Simulation summary

crystal, space group, case, functional, remark, result, lab value
Mg₆Sb₃As, P3m1, -, HSE06+D3, -, calculated band gap Eg 0.78 eV, -
Ta3WMo, C2/m, -, r²SCAN, -, heat of formation -0.14 eV per atom, -
La₃Sm₂ErTh₅O₁₇, R3m, -, r²SCAN0, -, D_calc 8.71 g/cm³; energy relative to competing phases 54 meV per atom, -
PtZn₂, P6̄m2, non-spin-polarized, r²SCAN, -, mean atomic volume 14.6 Å³ per atom, -
NbSe4, P4/mcc, (100) surface, r²SCAN, -, surface energy σ 0.12 J/m^2, -
CuMgNiCoSe₄, P6̄m2, -, r²SCAN+rVV10, -, total magnetic moment per atom 0.00 Bohr magnetons per atom, -
LaGa3N4, Pbca, no spin, r²SCAN, -, D_calc 5.97 g/cm³; E_coh per atom 4.68 eV per atom, -
IrSb₂O₅, Cc, -, r²SCAN+rVV10, -, D_calc 8.66 g/cm³; energy relative to competing phases 95 meV per atom; E_coh per atom 4.70 eV per atom; DOS at the Fermi level 0.16 per eV per atom, -
Zn₂RhO₄, Imma, -, r²SCAN, the crystal is unstable, reaction energy for release of solid zinc 3.09 eV per Zn atom, -
Li₂Mn₂F₇, P1̄, -, r²SCAN+U, -, K0 37 GPa, -
In₃B₄, R3̄m, -, r²SCAN, -, mean atomic volume 16.2 Å³ per atom, -
Ni2NbO5, I4mm, -, r²SCAN+U, -, heat of formation -1.71 eV per atom, -
RuV₂O₇, C2/c, -, r²SCAN+rVV10, -, maximum local magnetic moment 0.91 μB; magnetisation μ0M 0.00 T; energy gain of the FM state over the most stable alternative spin configuration -145 meV per magnetic atom, -
Th2PaAuAs2, P-3m1, (01-11) surface, r²SCAN+rVV10, -, electron work function 3.32 eV, -
WN, P63/mmc, -, r²SCAN, -, D_calc 16.12 g/cm³; E_coh per atom 6.28 eV per atom; DOS at the Fermi level 0.594 per eV per atom, "WN (hexagonal, P-6m2): density = 15940 kg/m³"
Co₃Si, P6₃/mmc, (0001) face, r²SCAN, -, electron work function 4.95 eV, -